potassium magnesium gold telluride (KMgAuTe2) in Cmme, #67 / r2SCAN+rVV10 / Bader volume averaged over K sites 24.3 Å^3 / Bader volume averaged over Mg sites 7.2 Å^3 / Bader volume averaged over Au sites 30.8 Å^3 / Bader volume averaged over Te sites 49.1 Å^3
Ca5CuIn4 intermetallic in P4/mmm, #123 / DFT-r2SCAN / Bader volume averaged over Ca sites 15.5 Å^3 / Bader volume averaged over Cu sites 32.9 Å^3 / Bader volume averaged over In sites 40.2 Å^3